| Formula | Symmetry | Functional | Remark | Result |
|---|---|---|---|---|
| calcium zirconium vanadium sulfide (Ca2ZrVS6) | P-3m1 | SevenNet-l3i5 (machine-learned potential) | - | lowest optical phonon at the zone centre (negative if imaginary) -132.3 cm⁻¹ |
| nickel tin antimonide (Ni3Sn3Sb) | Cm | PET-OMat-S (machine-learned potential) | without LO-TO splitting | top optical phonon 240 cm-1 |